Relaxed structures from a DFT study of a P vacancy near the interface of Al2O3 on In-terminated InP(001)

They can include metastable forms and reference structures, such as a clean host or a free molecule. Learned potentials proposed many of the starting structures, and made any amorphous part.

A periodic cell (Al58H2In56O98P47, charge +1), relaxed in r2SCAN:
261
Lattice="11.8136 0 0 0 11.8136 0 0.3338 0.4991 31.6408" pbc="T T T"
In 0.502 0.132 0.072
In 8.928 2.982 0.066
In 2.74 3.31 0.145
In 11.526 6.239 0.129
O 7.881 10.849 0.107
In 6.046 0.027 0.422
In 8.934 9.225 0.859
In 2.931 9.102 1.022
P 4.565 4.715 1.473
P 10.207 4.643 1.642
P 7.395 1.759 1.705
P 1.588 1.738 1.823
P 7.343 7.499 1.786
P 1.359 7.358 1.868
P 10.656 10.752 1.862
P 4.539 10.663 2.073
In 11.544 2.949 2.939
In 3.368 6.306 2.989
In 8.938 0.259 3.194
In 5.89 3.264 3.163
In 8.868 6.112 3.293
In 6.01 9.026 3.376
In 0.037 9.084 3.352
In 2.984 0.362 3.453
P 7.378 4.649 4.731
P 7.507 10.58 4.731
P 10.333 1.75 4.774
P 4.402 1.955 4.798
P 10.495 7.45 4.766
P 4.456 7.613 4.825
P 1.545 10.563 4.791
In 2.701 3.551 6.115
In 0.339 5.853 6.126
In 5.933 0.318 6.168
In 11.869 0.261 6.226
In 8.995 9.033 6.201
In 8.875 3.241 6.251
In 5.96 6.103 6.273
In 2.971 9.111 6.304
P 1.536 1.788 7.631
P 7.431 1.715 7.69
P 4.425 4.668 7.688
P 10.427 4.68 7.661
P 1.511 7.568 7.682
P 7.444 7.637 7.67
P 4.508 10.61 7.665
P 10.395 10.573 7.67
In 3.006 0.286 9.125
In 8.946 6.169 9.143
In 8.915 0.228 9.166
In 5.932 3.197 9.154
In 11.845 3.174 9.171
In 3.023 6.167 9.195
In 5.969 9.12 9.162
In 11.854 9.081 9.152
P 4.469 1.732 10.634
P 10.389 1.696 10.648
P 1.503 4.692 10.626
P 7.444 4.691 10.595
P 4.511 7.627 10.644
P 1.513 10.601 10.589
P 7.444 10.575 10.643
P 10.401 7.618 10.651
In 5.982 0.275 12.104
In 2.978 3.224 12.092
In 8.923 3.224 12.086
In 5.999 6.155 12.136
In 2.966 9.089 12.053
In 8.911 9.085 12.123
In 11.861 0.221 12.15
In 11.866 6.14 12.16
P 4.466 10.554 13.468
P 1.497 1.782 13.58
P 7.459 1.777 13.562
P 10.392 4.648 13.628
P 4.486 4.665 13.57
P 7.498 7.59 13.642
P 1.52 7.655 13.613
P 10.352 10.556 13.615
In 3.032 0.255 14.905
In 3.005 6.13 15.04
In 5.988 9.177 14.965
In 8.915 0.305 15.066
In 5.938 3.185 15.072
In 11.768 9.033 15.124
In 11.836 3.191 15.176
In 8.953 6.079 15.178
P 4.633 1.476 16.446
P 4.609 7.592 16.437
P 1.415 10.743 16.365
P 7.281 10.771 16.463
P 7.425 4.575 16.638
P 1.564 4.705 16.58
P 10.402 1.648 16.662
P 10.492 7.452 16.742
In 2.969 9.122 17.453
In 8.815 9.123 17.547
In 3.033 2.934 17.651
In 6.317 6.434 17.962
In 0.325 0.418 18.184
In 8.831 2.984 18.175
O 1.48 7.955 18.356
In 6.027 0.345 18.459
In 0.478 6.16 18.46
O 7.286 8.112 18.6
O 1.49 2.027 18.776
O 7.758 1.397 19.148
O 4.418 3.308 19.152
H 9.592 4.062 19.293
O 2.642 10.153 19.308
O 8.592 10.243 19.364
O 3.331 5.978 19.665
Al 1.28 8.997 19.744
O 4.287 0.673 19.756
O 5.599 10.24 19.805
O 0.665 4.589 19.907
Al 7.108 9.295 19.92
Al 4.559 4.815 19.992
O 6.033 5.821 19.964
O 11.381 9.336 19.986
O 11.512 11.781 20.109
Al 1.082 2.91 20.234
Al 10.066 10.657 20.328
Al 3.943 10.837 20.323
O 11.696 6.942 20.629
Al 4.339 2.223 20.74
Al 7.921 1.41 20.959
O 11.37 2.461 21.005
O 6.208 2.165 21.127
Al 3.037 6.795 21.141
O 2.228 8.32 21.096
O 2.555 2.919 21.224
O 9.488 0.448 21.342
Al 0.397 5.488 21.394
O 7.114 8.232 21.387
Al 6.154 6.71 21.535
Al 10.922 8.334 21.497
O 4.71 4.008 21.582
O 9.528 9.552 21.619
O 8.486 3.054 21.7
Al 11.332 0.793 21.801
O 3.145 10.635 21.991
Al 10.213 3.249 22.13
Al 6.646 3.668 22.121
O 2.063 5.636 22.137
O 4.49 6.895 22.139
O 7.256 11.944 22.144
O 4.226 1.167 22.345
O 10.874 4.88 22.398
O 1.198 0.892 22.553
Al 3.019 4.059 22.586
O 6.87 5.434 22.552
O 9.813 7.382 22.632
Al 2.119 9.243 22.625
Al 8.422 8.568 22.684
O 0.298 9.054 22.676
Al 5.902 1.063 22.808
Al 8.902 11.511 23.014
Al 2.812 12.12 22.997
O 10.796 11.469 23.23
O 10.921 2.292 23.45
O 6.439 2.672 23.576
Al 10.191 6.012 23.64
O 1.561 3.709 23.764
O 2.839 8.088 23.791
O 4.097 4.727 23.874
O 8.492 9.979 23.872
Al 0.981 2.027 23.954
Al 3.77 6.545 23.966
O 7.556 7.701 24.029
Al 11.726 10.216 23.979
O 8.752 1.108 24.166
Al 7.167 6.011 24.246
O 1.741 10.32 24.244
O 8.875 5.188 24.449
O 6.075 0.432 24.593
O 2.739 1.208 24.55
O 11.665 6.351 24.592
Al 7.251 1.739 24.809
Al 1.127 5.09 24.863
O 5.265 6.826 24.862
Al 10.227 1.624 25.093
Al 2.356 8.96 25.257
Al 8.126 8.952 25.297
O 12.014 1.425 25.419
Al 4.984 4.537 25.385
O 6.723 4.753 25.422
O 2.562 5.938 25.39
O 10.95 9.556 25.415
O 6.317 9.562 25.596
O 9.395 7.59 25.762
Al 8.45 4.123 25.893
Al 11.317 7.756 25.867
O 10.141 3.302 25.984
Al 5.369 8.153 26.044
Al 3.652 1.375 26.058
O 4.563 2.948 26.139
Al 6.037 11.239 26.057
O 7.751 2.495 26.267
O 1.2 8.305 26.395
O 3.691 8.729 26.374
O 9.687 0.462 26.501
O 0.994 4.267 26.453
O 4.526 11.798 26.761
O 8.547 9.717 26.913
Al 10.225 10.511 26.882
Al 0.722 0.958 26.991
O 4.459 5.309 27.015
Al 2.582 5.069 27.134
Al 11.367 3.569 27.23
O 11.053 6.519 27.187
Al 9.29 6.635 27.234
O 12.03 11.159 27.24
O 2.358 1.423 27.314
O 6.521 7.453 27.256
O 8.605 5.039 27.436
O 6.896 12.074 27.418
Al 8.379 1.284 27.597
Al 2.567 8.065 27.752
Al 4.778 3.629 27.895
O 11.524 1.981 28.06
O 1.901 6.402 28.111
Al 5.515 6.318 28.267
Al 7.634 8.845 28.266
O 3.034 3.778 28.385
O 10.785 9.411 28.423
Al 12.056 6.113 28.533
Al 5.351 12.15 28.532
O 4.856 2.06 28.637
O 4.122 7.534 28.567
O 6.12 4.619 28.654
O 8.818 7.459 28.668
O 6.078 9.684 28.663
O 8.528 2.67 28.794
O 11.624 4.416 28.814
Al 0.391 10.341 28.763
Al 3.04 1.901 28.936
Al 7.849 4.256 28.892
O 1.98 9.504 28.869
O 9.187 12.111 29.042
Al 10.649 1.184 29.409
O 3.653 11.933 29.355
Al 5.148 8.549 29.586
Al 10.003 8.377 29.676
O 11.465 7.096 29.79
O 8.469 9.524 29.795
O 6.105 7.091 29.937
O 11.791 11.687 29.901
Al 2.996 10.486 29.984
Al 8.012 11.194 29.988
O 6.416 12.021 30.022
Al 0.535 3.475 30.148
O 1.737 2.156 30.176
O 8.122 4.849 30.593
O 10.902 2.446 30.728
O 4.15 9.365 30.742
H 4.318 2.973 30.894
O 1.244 4.733 31.177
O 10.38 8.398 31.438
O 2.094 10.823 31.458
In 6.86 6.254 31.63

A periodic cell (Al58H2In56O98P47, charge +1), relaxed in r2SCAN:
261
Lattice="11.8136 0 0 0 11.8136 0 0.3338 0.4991 31.6408" pbc="T T T"
In 6.437 5.713 0.013
In 0.572 0.085 0.065
O 7.889 10.834 0.126
In 2.797 3.375 0.204
In 11.538 6.256 0.166
In 6.03 11.789 0.431
In 8.935 9.207 0.875
In 2.936 8.922 1.036
P 10.171 4.614 1.596
P 4.486 4.805 1.596
P 7.401 1.737 1.655
P 1.623 1.716 1.802
P 7.318 7.486 1.76
P 10.668 10.758 1.835
P 1.377 7.233 1.976
P 4.501 10.583 2.028
In 11.523 2.904 2.833
In 5.896 3.257 3.067
In 8.938 0.259 3.159
In 8.807 6.056 3.24
In 0.089 9.09 3.277
In 2.997 0.307 3.414
In 5.947 8.96 3.35
In 2.986 5.775 3.538
P 4.529 1.839 4.708
P 10.33 1.772 4.734
P 7.319 4.659 4.72
P 10.333 7.603 4.663
P 7.462 10.586 4.661
P 4.388 7.576 4.785
P 1.531 10.57 4.788
In 2.973 3.571 5.848
In 0.074 0.323 6.191
In 5.984 0.293 6.154
In 8.836 3.25 6.178
In 3.029 9.146 6.247
In 8.922 9.164 6.191
In 5.95 6.199 6.254
In 11.643 6.411 6.434
P 1.598 1.936 7.472
P 7.442 1.737 7.679
P 4.449 4.7 7.65
P 10.349 4.676 7.686
P 1.551 7.679 7.731
P 7.45 7.696 7.673
P 4.51 10.649 7.662
P 10.409 10.637 7.653
In 3.003 0.393 9.038
In 0.101 3.213 9.118
In 5.937 3.228 9.126
In 8.929 0.274 9.162
In 3.027 6.149 9.179
In 8.896 6.218 9.18
In 5.961 9.163 9.164
In 11.851 9.186 9.19
P 4.468 1.775 10.612
P 10.424 1.756 10.607
P 1.503 4.724 10.629
P 7.424 4.715 10.605
P 4.498 7.65 10.62
P 10.404 7.665 10.645
P 7.45 10.617 10.634
P 1.542 10.702 10.567
In 2.968 9.139 12.024
In 5.98 0.313 12.087
In 11.866 0.279 12.142
In 2.987 3.252 12.09
In 8.943 3.259 12.07
In 5.983 6.192 12.138
In 8.908 9.126 12.122
In 11.864 6.184 12.158
P 7.466 1.811 13.543
P 4.47 10.588 13.455
P 1.504 1.821 13.584
P 4.483 4.696 13.572
P 10.397 4.683 13.623
P 7.497 7.622 13.633
P 1.527 7.7 13.595
P 10.36 10.6 13.601
In 3.036 0.283 14.903
In 3.001 6.166 15.037
In 5.987 9.207 14.959
In 8.913 0.336 15.058
In 5.945 3.212 15.067
In 11.767 9.066 15.114
In 11.836 3.225 15.18
In 8.954 6.112 15.176
P 4.643 1.499 16.442
P 4.614 7.617 16.432
P 1.421 10.767 16.36
P 7.285 10.795 16.458
P 7.432 4.598 16.636
P 1.571 4.731 16.582
P 10.401 1.675 16.658
P 10.501 7.48 16.733
In 2.971 9.142 17.45
In 8.815 9.139 17.541
In 3.037 2.95 17.653
In 6.314 6.447 17.965
In 0.32 0.433 18.18
In 8.828 2.998 18.183
O 1.484 7.972 18.351
In 6.033 0.355 18.464
In 0.499 6.169 18.478
O 7.29 8.123 18.596
O 1.491 2.038 18.77
O 7.763 1.406 19.153
O 4.425 3.311 19.154
H 9.583 4.075 19.306
O 2.652 10.162 19.309
O 8.597 10.251 19.361
O 3.323 5.973 19.668
Al 1.291 9.009 19.746
O 4.295 0.677 19.756
O 5.609 10.247 19.807
O 0.664 4.584 19.912
Al 7.116 9.298 19.925
Al 4.559 4.817 19.998
O 6.031 5.827 19.963
O 11.392 9.339 19.99
O 11.512 11.787 20.101
Al 1.085 2.907 20.239
Al 10.071 10.656 20.329
Al 3.953 10.841 20.327
O 11.698 6.935 20.622
Al 4.345 2.224 20.747
Al 7.925 1.409 20.968
O 11.374 2.459 21.013
O 6.213 2.166 21.136
Al 3.035 6.789 21.149
O 2.233 8.318 21.093
O 2.559 2.912 21.224
O 9.491 0.443 21.346
Al 0.393 5.481 21.4
O 7.116 8.229 21.388
Al 6.156 6.708 21.54
Al 10.927 8.328 21.494
O 4.709 4.006 21.587
O 9.53 9.54 21.609
O 8.49 3.049 21.712
Al 11.336 0.789 21.806
O 3.152 10.629 21.992
Al 10.217 3.245 22.143
Al 6.654 3.664 22.135
O 2.059 5.627 22.14
O 4.491 6.881 22.141
O 7.26 11.943 22.152
O 4.231 1.16 22.349
O 10.873 4.876 22.407
O 1.204 0.886 22.554
Al 3.02 4.053 22.589
O 6.869 5.43 22.558
O 9.822 7.376 22.631
Al 2.125 9.234 22.627
Al 8.431 8.56 22.684
O 0.303 9.044 22.673
Al 5.905 1.057 22.822
Al 8.907 11.509 23.022
Al 2.817 12.11 23.001
O 10.803 11.457 23.226
O 10.925 2.284 23.459
O 6.44 2.666 23.59
Al 10.184 6.009 23.652
O 1.566 3.698 23.765
O 2.844 8.077 23.788
O 4.101 4.71 23.884
O 8.503 9.973 23.871
Al 0.984 2.016 23.96
Al 3.777 6.533 23.984
O 7.575 7.694 24.03
Al 11.729 10.203 23.98
O 8.758 1.101 24.177
O 1.745 10.308 24.243
Al 7.145 6.013 24.261
O 8.87 5.182 24.457
O 6.081 0.423 24.606
O 2.746 1.185 24.558
O 11.663 6.34 24.599
Al 7.257 1.73 24.825
O 5.287 6.837 24.845
Al 1.127 5.082 24.862
Al 10.231 1.619 25.11
Al 2.36 8.946 25.255
Al 8.141 8.941 25.299
O 12.019 1.407 25.421
Al 4.992 4.465 25.382
O 6.72 4.734 25.424
O 2.559 5.936 25.384
O 10.953 9.543 25.415
O 6.334 9.553 25.597
O 9.405 7.575 25.771
Al 8.455 4.118 25.9
Al 11.322 7.741 25.879
O 10.15 3.296 25.999
Al 5.38 8.149 26.045
Al 3.66 1.329 26.069
O 4.581 2.892 26.143
Al 6.057 11.224 26.071
O 7.763 2.487 26.28
O 1.001 4.249 26.447
O 1.206 8.293 26.396
O 3.698 8.716 26.365
O 9.693 0.453 26.515
O 4.538 11.759 26.777
O 8.557 9.707 26.915
Al 10.234 10.497 26.885
Al 0.731 0.934 26.99
O 4.455 5.268 26.989
Al 2.583 5.048 27.131
Al 11.384 3.554 27.243
O 11.06 6.502 27.205
Al 9.296 6.623 27.246
O 6.531 7.43 27.247
O 12.039 11.136 27.236
O 2.369 1.379 27.322
O 8.598 5.033 27.444
O 6.91 12.063 27.432
Al 8.389 1.281 27.621
Al 2.575 8.042 27.744
Al 4.768 3.591 27.898
O 11.535 1.958 28.055
O 1.905 6.382 28.108
Al 5.515 6.288 28.243
Al 7.643 8.839 28.271
O 3.028 3.746 28.373
O 10.797 9.391 28.422
O 4.13 7.5 28.54
Al 5.356 12.112 28.549
O 4.851 2.024 28.648
O 6.101 4.593 28.64
Al 12.065 6.099 28.554
O 8.824 7.452 28.676
O 6.073 9.657 28.654
O 8.499 2.669 28.825
O 11.652 4.394 28.828
Al 0.415 10.307 28.753
Al 3.041 1.864 28.949
Al 7.825 4.257 28.895
O 1.999 9.471 28.869
O 9.215 12.12 29.066
Al 10.705 1.15 29.421
O 3.658 11.89 29.387
Al 5.153 8.507 29.571
Al 10.013 8.366 29.685
O 11.48 7.083 29.813
O 8.479 9.526 29.79
O 6.104 7.051 29.923
O 11.835 11.649 29.899
Al 3.007 10.435 30.016
Al 8.04 11.195 30.006
O 6.431 11.992 30.028
O 1.736 2.111 30.172
Al 0.569 3.459 30.171
O 8.076 4.848 30.596
O 10.922 2.429 30.721
O 4.157 9.292 30.746
H 4.301 3.032 30.868
O 1.267 4.715 31.204
O 10.388 8.399 31.444
O 2.101 10.721 31.497
In 9.235 3.437 31.622

A periodic cell (Al58H2In56O98P47, charge +1), relaxed in r2SCAN:
261
Lattice="11.8136 0 0 0 11.8136 0 0.3338 0.4991 31.6408" pbc="T T T"
In 0.37 0.118 0.027
In 6.525 5.64 0.029
O 7.539 10.615 0.02
In 11.608 6.164 0.148
In 8.96 2.993 0.205
In 2.69 3.212 0.153
In 5.942 0.069 0.337
In 8.832 9.129 0.623
In 2.881 9.158 0.996
P 4.526 4.633 1.459
P 7.356 1.703 1.698
P 10.252 4.639 1.713
P 10.523 10.671 1.744
P 1.512 1.664 1.812
P 7.324 7.431 1.761
P 1.384 7.359 1.852
P 4.503 10.688 2.058
In 11.533 2.901 2.992
In 3.392 6.294 2.95
In 8.895 0.186 3.163
In 5.859 3.208 3.169
In 8.844 6.096 3.302
In 5.988 9.011 3.305
In 11.772 9.066 3.273
In 2.93 0.328 3.451
P 7.349 4.612 4.721
P 7.464 10.539 4.716
P 10.279 1.679 4.77
P 4.351 1.921 4.797
P 10.473 7.438 4.754
P 4.451 7.602 4.794
P 1.471 10.523 4.755
In 2.661 3.522 6.11
In 0.306 5.829 6.114
In 11.831 0.22 6.224
In 5.893 0.282 6.153
In 8.84 3.198 6.239
In 8.963 9.008 6.188
In 5.933 6.081 6.252
In 2.924 9.079 6.258
P 1.501 1.756 7.623
P 10.393 4.648 7.644
P 4.461 10.573 7.64
P 7.391 1.68 7.68
P 4.393 4.65 7.671
P 1.484 7.542 7.668
P 7.417 7.609 7.659
P 10.358 10.541 7.672
In 2.979 0.26 9.111
In 5.901 3.176 9.137
In 8.92 6.142 9.129
In 5.937 9.098 9.141
In 11.83 9.055 9.142
In 8.883 0.206 9.159
In 11.817 3.151 9.161
In 2.999 6.149 9.183
P 4.444 1.71 10.622
P 10.362 1.675 10.64
P 1.48 4.672 10.615
P 7.417 4.668 10.584
P 4.488 7.608 10.636
P 10.376 7.593 10.642
P 1.489 10.578 10.581
P 7.412 10.551 10.632
In 2.95 9.076 12.045
In 11.842 0.204 12.139
In 5.962 0.261 12.094
In 2.96 3.207 12.079
In 8.903 3.21 12.077
In 5.982 6.14 12.125
In 8.89 9.067 12.109
In 11.849 6.124 12.15
P 4.45 10.541 13.466
P 1.482 1.765 13.57
P 7.443 1.761 13.556
P 10.376 4.634 13.622
P 4.469 4.651 13.56
P 1.504 7.642 13.606
P 7.481 7.577 13.636
P 10.332 10.54 13.606
In 3.019 0.246 14.902
In 2.996 6.122 15.031
In 5.979 9.17 14.961
In 8.907 0.297 15.061
In 5.927 3.178 15.062
In 11.758 9.027 15.115
In 11.83 3.183 15.164
In 8.938 6.067 15.169
P 4.628 1.468 16.439
P 4.599 7.587 16.433
P 1.401 10.738 16.366
P 7.278 10.762 16.465
P 7.409 4.572 16.636
P 1.556 4.699 16.572
P 10.4 1.641 16.655
P 10.478 7.446 16.736
In 2.957 9.116 17.449
In 3.038 2.938 17.641
In 8.814 9.122 17.558
In 6.315 6.444 17.959
In 0.327 0.426 18.189
In 8.835 2.988 18.16
In 0.453 6.162 18.438
O 1.475 7.947 18.365
In 6.035 0.347 18.451
O 7.285 8.116 18.616
O 1.501 2.032 18.775
O 7.775 1.392 19.138
O 4.428 3.313 19.142
H 9.608 4.071 19.267
O 2.643 10.149 19.306
O 8.605 10.237 19.382
O 4.293 0.677 19.744
O 3.381 6.001 19.658
Al 1.28 8.992 19.752
O 5.605 10.242 19.815
O 0.695 4.61 19.899
Al 7.115 9.302 19.935
Al 4.589 4.819 19.982
O 6.068 5.819 19.967
O 11.382 9.342 20.002
O 11.525 11.787 20.115
Al 1.1 2.925 20.229
Al 10.079 10.665 20.341
Al 3.947 10.841 20.314
O 11.707 6.96 20.646
Al 4.35 2.228 20.727
Al 7.944 1.408 20.949
O 11.384 2.476 20.988
O 6.227 2.159 21.113
Al 3.073 6.814 21.13
O 2.244 8.328 21.101
O 2.573 2.94 21.222
O 9.507 0.456 21.348
Al 0.433 5.506 21.388
O 7.138 8.24 21.406
Al 6.184 6.714 21.532
Al 10.932 8.347 21.516
O 4.743 4.013 21.572
O 8.505 3.061 21.68
O 9.54 9.579 21.658
Al 11.341 0.814 21.808
O 3.156 10.65 21.986
Al 10.231 3.264 22.114
Al 6.665 3.67 22.101
O 2.1 5.656 22.128
O 4.524 6.929 22.142
O 7.275 11.936 22.13
O 4.241 1.177 22.328
O 10.91 4.888 22.389
O 1.208 0.904 22.544
O 6.911 5.436 22.541
Al 3.048 4.077 22.586
Al 2.135 9.261 22.623
O 9.823 7.392 22.653
Al 8.432 8.577 22.713
O 0.316 9.069 22.686
Al 5.922 1.073 22.776
Al 8.915 11.498 23.015
Al 2.824 12.141 22.987
O 10.806 11.481 23.251
O 10.936 2.288 23.426
O 6.469 2.679 23.555
Al 10.249 6.016 23.636
O 1.578 3.73 23.762
O 4.13 4.774 23.846
O 2.861 8.115 23.798
Al 3.788 6.578 23.939
O 8.493 9.977 23.91
Al 0.999 2.041 23.951
Al 11.749 10.233 23.989
O 7.559 7.694 24.064
O 8.758 1.106 24.162
Al 7.288 5.976 24.218
O 1.766 10.352 24.241
O 8.941 5.162 24.433
O 6.075 0.439 24.549
O 2.744 1.272 24.52
O 11.715 6.366 24.585
Al 7.256 1.741 24.793
Al 1.158 5.093 24.877
O 5.232 6.802 24.94
Al 10.246 1.604 25.072
Al 8.148 8.941 25.341
Al 2.39 9.001 25.259
O 12.026 1.425 25.412
Al 5.003 4.715 25.393
O 6.771 4.783 25.423
O 2.606 5.923 25.403
O 10.975 9.549 25.416
O 6.324 9.572 25.647
O 9.431 7.56 25.779
Al 8.479 4.093 25.888
Al 11.371 7.767 25.875
Al 3.625 1.499 26.035
O 10.157 3.282 25.952
Al 5.977 11.263 26.002
O 4.531 3.087 26.121
Al 5.39 8.15 26.095
O 7.743 2.476 26.274
O 1.249 8.323 26.388
O 3.727 8.795 26.376
O 9.694 0.427 26.486
O 1.002 4.295 26.473
O 4.487 11.89 26.708
Al 10.27 10.489 26.898
Al 0.7 0.992 27.012
O 8.605 9.67 26.965
Al 2.62 5.115 27.133
O 4.511 5.411 27.087
Al 11.357 3.579 27.228
O 11.14 6.509 27.177
Al 9.383 6.577 27.235
O 12.051 11.176 27.236
O 2.33 1.526 27.29
O 6.59 7.514 27.329
O 8.686 4.986 27.438
O 6.84 12.056 27.367
Al 8.364 1.193 27.562
Al 2.617 8.138 27.772
Al 4.802 3.719 27.881
O 11.472 1.994 28.064
O 1.992 6.457 28.12
Al 5.586 6.355 28.329
Al 7.823 8.736 28.337
O 3.054 3.857 28.399
O 10.881 9.352 28.399
Al 5.303 0.475 28.469
Al 0.337 6.106 28.523
O 4.832 2.153 28.593
O 6.219 4.617 28.633
O 4.231 7.692 28.564
O 8.951 7.36 28.707
O 8.725 2.597 28.755
O 11.63 4.432 28.811
Al 0.394 10.395 28.782
Al 3.014 1.991 28.914
Al 7.945 4.176 28.897
O 2.004 9.567 28.859
O 6.444 9.707 29.004
O 9.032 11.99 29.015
O 3.63 12.004 29.292
Al 10.412 1.255 29.367
Al 10.177 8.297 29.702
Al 5.261 8.594 29.684
O 11.627 7.096 29.794
O 8.719 9.439 29.893
Al 7.758 10.981 29.866
O 11.654 11.743 29.862
O 6.337 12.151 29.938
O 6.108 7.056 30.003
Al 3.018 10.554 29.957
Al 0.477 3.458 30.148
O 1.714 2.185 30.156
O 8.15 4.753 30.611
O 10.844 2.451 30.743
O 4.196 9.468 30.733
H 4.296 2.861 30.934
O 1.217 4.7 31.189
O 2.056 10.867 31.396
O 10.467 8.252 31.495
